Computed values

* splitting of CH₂CHCHN(CH₂)CH₂* into CH₂NCH₂* and CH₂CHCH* on the silicon-terminated (111) face of NiSi₂ already carrying 7.8 adsorbed oxygen atoms per square nanometer, 1.15 nm² surface supercell: harmonic transition-state theory on rev-vdW-DF2 (remark: this method missed its lab check on clean surfaces' barriers; the surface itself rearranges; the layer rearranges into a lower form than its reference; an adsorbed state may be short-lived; the layer has a lower arrangement that the search missed; counts from the reactant's rearranged layer; the search may have missed a lower arrangement of the layer; may include a further rebuilding of the surface) log10 of the forward rate constant in s⁻¹ (200 °C) -1.9, log10 of the forward rate constant in s⁻¹ (300 °C) 0.8, log10 of the forward rate constant in s⁻¹ (400 °C) 2.7
* dissociation of adsorbed SiHF into adsorbed SiH and F on the Co/Si-terminated CoSi₂(110) surface: harmonic transition-state theory on RPBE//rev-vdW-DF2 log10 of the forward rate constant in s⁻¹ (200 °C) 5.2, log10 of the forward rate constant in s⁻¹ (300 °C) 6.4, log10 of the forward rate constant in s⁻¹ (400 °C) 7.3, log10 of the backward rate constant in s⁻¹ (300 °C, per site at unit coverages) 4.3
* bond scission of adsorbed Ru(CH₂CHCH₂)₂ that gives Ru(CH₂CHCH₂)(CH₂CCH₂)* and H* on ruthenium (0001): harmonic transition-state theory on optB88-vdW//rev-vdW-DF2 (remark: the same calculation in rev-vdW-DF2 missed its lab check on barriers) log10 of the forward rate constant in s⁻¹ (200 °C) 9.1, log10 of the forward rate constant in s⁻¹ (300 °C) 9.8, log10 of the forward rate constant in s⁻¹ (400 °C) 10.3, log10 of the backward rate constant in s⁻¹ (300 °C, per site at unit coverages) 6.0
* MoBr₄* → MoBr₃* + Br* on Mo(110) already carrying 14.3 × 10¹⁴ Al adatoms/cm², 1.12 nm² surface supercell: harmonic transition-state theory on optB88-vdW//rev-vdW-DF2 (remark: the same calculation in rev-vdW-DF2 missed its lab check on clean surfaces' barriers; it may split as it lands; may be too fast, as any rise to the separated fragments isn't counted) log10 of the forward rate constant in s⁻¹ (200 °C) 11.1, log10 of the forward rate constant in s⁻¹ (300 °C) 11.3, log10 of the forward rate constant in s⁻¹ (400 °C) 11.5
* HCOOH* dissociation to HCO* + OH* on Ir(111) with 1.9 acac/nm² preadsorbed, 1.61 nm² cell, acac: acetylacetonate: harmonic transition-state theory on r²SCAN+rVV10//rev-vdW-DF2 (remark: the same calculation in rev-vdW-DF2 missed its lab check on clean surfaces' barriers) log10 of the forward rate constant in s⁻¹ (200 °C) 9.3, log10 of the forward rate constant in s⁻¹ (300 °C) 9.7, log10 of the forward rate constant in s⁻¹ (400 °C) 10.0, log10 of the backward rate constant in s⁻¹ (300 °C, per site at unit coverages) 8.5
* the reaction Co(iPr-amd)2* → Co(CH3CH(CH3)NC(CH3)NC(CH3)CH3)(iPr-amd)* + H* on Co/Si-terminated CoSi(100) precovered with 3.8 I per nm², 1.56 nm² cell, iPr-amd: N,N'-diisopropylacetamidinate: harmonic transition-state theory on r²SCAN+rVV10//rev-vdW-DF2 (remark: the same calculation in rev-vdW-DF2 missed its lab check on clean surfaces' barriers; the energy of spin polarization is rev-vdW-DF2's; the program warned about an electronic state; the search may have missed a lower arrangement of the layer; the slab's lower magnetic state isn't used; may be too fast, as any rise to the separated fragments isn't counted; may be off by tenths of an eV, from the treatment of spin; may be bound too weakly, as this method favours another spin) log10 of the forward rate constant in s⁻¹ (200 °C) 6.4, log10 of the forward rate constant in s⁻¹ (300 °C) 7.4, log10 of the forward rate constant in s⁻¹ (400 °C) 8.1
* the reaction AlBrI* → AlI* + Br* on Al-terminated D023-ZrAl3(110): harmonic transition-state theory on optB88-vdW//rev-vdW-DF2 (remark: the same calculation in rev-vdW-DF2 missed its lab check on barriers) log10 of the forward rate constant in s⁻¹ (200 °C) 9.7, log10 of the forward rate constant in s⁻¹ (300 °C) 10.2, log10 of the forward rate constant in s⁻¹ (400 °C) 10.5, log10 of the backward rate constant in s⁻¹ (300 °C, per site at unit coverages) 11.2
* AlClI(ads) → AlI(ads) + Cl(ads) on Al/Cu-terminated θ-CuAl₂(101): harmonic transition-state theory on rev-vdW-DF2 (remark: this method missed its lab check on barriers; the surface itself rearranges) log10 of the forward rate constant in s⁻¹ (200 °C) 8.6, log10 of the forward rate constant in s⁻¹ (300 °C) 9.2, log10 of the forward rate constant in s⁻¹ (400 °C) 9.7, log10 of the backward rate constant in s⁻¹ (300 °C, per site at unit coverages) 9.2
* elementary step Rh(1,5-cyclooctadiene)(cyclopentadienyl)* → Rh(cyclo[CH₂CH₂CHCHCH₂CHCHCH])(cyclopentadienyl)* + H* over Rh(100), cod: 1,5-cyclooctadiene: harmonic transition-state theory on r²SCAN+rVV10//rev-vdW-DF2 (remark: the same calculation in rev-vdW-DF2 missed its lab check on barriers) log10 of the forward rate constant in s⁻¹ (200 °C) 2.3, log10 of the forward rate constant in s⁻¹ (300 °C) 4.2, log10 of the forward rate constant in s⁻¹ (400 °C) 5.5, log10 of the reaction probability per collision from the gas (300 °C) 0.0
* reaction RuCp2* → Ru(Cp)* + (Cp)* on Al-terminated RuAl(100) precovered with 16.1 H per nm², 1.61 nm² surface supercell: harmonic transition-state theory on rev-vdW-DF2 (remark: this method missed its lab check on clean surfaces' barriers; the saddle is mainly another motion than the bond's breaking; may be too fast, as any rise to the separated fragments isn't counted) log10 of the forward rate constant in s⁻¹ (200 °C) -1.6, log10 of the forward rate constant in s⁻¹ (300 °C) 0.8, log10 of the forward rate constant in s⁻¹ (400 °C) 2.5
* dissociation of adsorbed AlH(CH₃)₂ into adsorbed Al(CH₃)₂ and H on the I-covered, Al-terminated Al₃Ta(110) surface (5.7 I nm⁻²), 1.4 nm² surface supercell: harmonic transition-state theory on r²SCAN+rVV10//rev-vdW-DF2 (remark: the same calculation in rev-vdW-DF2 missed its lab check on clean surfaces' barriers; an adsorbed state may be short-lived) log10 of the forward rate constant in s⁻¹ (200 °C) 8.4, log10 of the forward rate constant in s⁻¹ (300 °C) 9.0, log10 of the forward rate constant in s⁻¹ (400 °C) 9.5, log10 of the backward rate constant in s⁻¹ (300 °C, per site at unit coverages) 5.0
* the reaction SiHI3* → SiHI2* + I* on Ni-terminated δ-Ni2Si(100) (axes b < a < c) precovered with 15.3 Si per nm², 1.05 nm² cell: harmonic transition-state theory on r²SCAN+rVV10//rev-vdW-DF2 (remark: the same calculation in rev-vdW-DF2 missed its lab check on clean surfaces' barriers) log10 of the forward rate constant in s⁻¹ (200 °C) 7.9, log10 of the forward rate constant in s⁻¹ (300 °C) 8.7, log10 of the forward rate constant in s⁻¹ (400 °C) 9.3, log10 of the backward rate constant in s⁻¹ (300 °C, per site at unit coverages) -0.5, log10 of the reaction probability per collision from the gas (300 °C) -2.5